the seventh intermediate in the aqueous cleavage of the Si-N bond of Si(NH2)3-N(SiH3)2 (a cluster model of silicon nitride) by HF with H3PO4, 3 further explicit waters, etchant at 1 mol/L, its parts already together, associative path; at this point: adduct by ωB97M-V/SMD//B3LYP-D4 → WBI of the Si–N bond to the leaving group 0.73, IAO-derived charge of the silicon center 1.76 e, intrinsic atomic orbital (IAO) charge of the departing nitrogen -1.34 e, Wiberg bond order (WBO) of the new silicon–oxygen bond 0.82
third transition state in the aqueous cleavage of the Si-N bond of Si(NHSiH3)(NH2)2-NHSiH3 (a cluster model of silicon nitride) by H3PO4 with H3O⁺, 3 further explicit waters, etchant at 1 mol/L, its parts already together, associative path; at this point: H transfer by ωB97M-V/SMD//B3LYP-D4 → WBI of the Si–N bond to the leaving group 0.43, IAO-derived charge of the silicon center 1.75 e, intrinsic atomic orbital (IAO) charge of the departing nitrogen -0.92 e
first intermediate in the aqueous cleavage of the Si-N bond of Si(NHSiH3)(NH2)2-NHSiH3 (a cluster model of silicon nitride) by HF with HCl, 3 further explicit waters, etchant at 1 mol/L, its parts already together, associative path; at this point: adduct by ωB97M-V/SMD//B3LYP-D4 → WBI of the Si–N bond to the leaving group 0.80, IAO-derived charge of the silicon center 1.78 e, intrinsic atomic orbital (IAO) charge of the departing nitrogen -1.17 e, Wiberg bond order (WBO) of the new silicon–fluorine bond 0.46
fourth transition state in the aqueous cleavage of the Si-N bond of SiF3-N(SiH3)2 (a cluster model of silicon nitride) by water (helped by acetic acid), 3 further explicit waters, etchant at 1 mol/L, associative path; at this point: Si-N breaks by ωB97M-V/SMD//B3LYP-D4 → WBI of the Si–N bond to the leaving group 0.23, IAO-derived charge of the silicon center 2.04 e, intrinsic atomic orbital (IAO) charge of the departing nitrogen -1.14 e
first Si-N cleavage intermediate (silicon nitride cluster model SiF3-NHSiH3, etchant H3PO4, aqueous), 2 further explicit waters, etchant at 1 mol/L, associative path; at this point: adduct by ωB97M-V/SMD//B3LYP-D4 → WBI of the Si–N bond to the leaving group 0.81, IAO-derived charge of the silicon center 1.97 e, intrinsic atomic orbital (IAO) charge of the departing nitrogen -1.20 e, Wiberg bond order (WBO) of the new silicon–oxygen bond 0.43
first intermediate in the aqueous cleavage of the Si-N bond of SiF3-NHSi(CH3)3 (a cluster model of SiCN) by acid hydrolysis with H3O⁺, 3 further explicit waters, etchant at 1 mol/L, associative path; at this point: adduct by ωB97M-V/SMD//B3LYP-D4 → WBI of the Si–N bond to the leaving group 0.78, IAO-derived charge of the silicon center 1.99 e, intrinsic atomic orbital (IAO) charge of the departing nitrogen -1.16 e, Wiberg bond order (WBO) of the new silicon–oxygen bond 0.36
the first transition state in the aqueous cleavage of the Si-N bond of Si(CH3)(NH2)2-NHSiH3 (a cluster model of SiCN) by HO2⁻ (keeping its O-O bond), 3 further explicit waters, etchant at 1 mol/L, associative path; at this point: Si-O forms by ωB97M-V/SMD//B3LYP-D4 → WBI of the Si–N bond to the leaving group 0.76, IAO-derived charge of the silicon center 1.63 e, intrinsic atomic orbital (IAO) charge of the departing nitrogen -1.17 e, WBI(Si–O, forming) 0.21
transition state 1 of the aqueous SiF3-N(SiH3)2 + H3PO4 reaction (Si-N cleavage, silicon nitride cluster model), 4 further explicit waters, etchant at 1 mol/L, associative path; at this point: Si-O forms by ωB97M-V/SMD//B3LYP-D4 → WBI of the Si–N bond to the leaving group 0.81, IAO-derived charge of the silicon center 2.02 e, intrinsic atomic orbital (IAO) charge of the departing nitrogen -1.34 e, WBI(Si–O, forming) 0.15
first activated complex in the rupture of the Si–N bond of Si(OH)3–NH2 (a cluster mimicking silicon nitride) by HF2⁻ in aqueous medium, 1 further explicit water, etchant at 1 mol/L, associative path; at this point: Si-F forms and H transfer by ωB97M-V/SMD//B3LYP-D4 → WBI of the Si–N bond to the leaving group 0.76, IAO-derived charge of the silicon center 1.87 e, intrinsic atomic orbital (IAO) charge of the departing nitrogen -1.03 e, WBI(Si–F, forming) 0.20
first intermediate in the cleavage of the Si–N bond of the SiCN cluster model SiF3-N(CH3)SiH3 by HF in aqueous solution, 3 further explicit waters, etchant at 1 mol/L, associative path; at this point: adduct by ωB97M-V/SMD//B3LYP-D4 → WBI of the Si–N bond to the leaving group 0.72, IAO-derived charge of the silicon center 1.99 e, intrinsic atomic orbital (IAO) charge of the departing nitrogen -1.02 e
fifth intermediate in the aqueous cleavage of the Si-N bond of Si(NH2)2F-N(SiH3)2 (a cluster model of silicon nitride) by water (helped by NH3), 3 further explicit waters, etchant at 1 mol/L, associative path; at this point: adduct by ωB97M-V/SMD//B3LYP-D4 → WBI of the Si–N bond to the leaving group 0.59, IAO-derived charge of the silicon center 1.79 e, intrinsic atomic orbital (IAO) charge of the departing nitrogen -1.32 e
the third intermediate in the aqueous cleavage of the Si-N bond of Si(NH2)3-NH2 (a cluster model of silicon nitride) by NH3, 3 further explicit waters, etchant at 1 mol/L, associative path; at this point: adduct by ωB97M-V/SMD//B3LYP-D4 → WBI of the Si–N bond to the leaving group 0.32, IAO-derived charge of the silicon center 1.68 e, intrinsic atomic orbital (IAO) charge of the departing nitrogen -0.77 e